Simulation summary

hexagonal CW / r²SCAN / thermal expansion at 300 K (a): 3.7 ppm/K / thermal expansion at 300 K (b): 3.7 ppm/K / thermal expansion at 300 K (c): 3.4 ppm/K [lab value: linear thermal expansion coefficient 4.9 10⁻⁶/K (hexagonal, single crystal, in the basal plane, 293 to 1073 K), linear thermal expansion coefficient 4.9 10⁻⁶/K (along c)]
chalcopyrite InAlAs2 (I-42d) / r2SCAN+rVV10 / thermal expansion at 300 K (a): 5.2 ppm/K / thermal expansion at 300 K (b): 5.2 ppm/K / thermal expansion at 300 K (c): 4.1 ppm/K
tetragonal CdGe₂Y₂ (No. 127) / r²SCAN / thermal expansion at 300 K (a): 16.9 ppm/K / thermal expansion at 300 K (b): 16.9 ppm/K / thermal expansion at 300 K (c): 7.1 ppm/K
monoclinic Se₄V₅ (No. 12) / r²SCAN / thermal expansion at 300 K (a): 18.6 ppm/K / thermal expansion at 300 K (b): 7.5 ppm/K / thermal expansion at 300 K (c): 20.0 ppm/K